Computed values

Q: What does SevenNet-0+D3(BJ) (machine-learned potential) give for Ca2 Hf1 O6 Sn1 (No. 12)?
A: The enthalpy of formation is -2.96 eV per atom.

Task: estimate the GGA-PBEsol result for Mo1 O4 W1 (No. 187).
Answer: mh* (harmonic average over directions) 0.486 m₀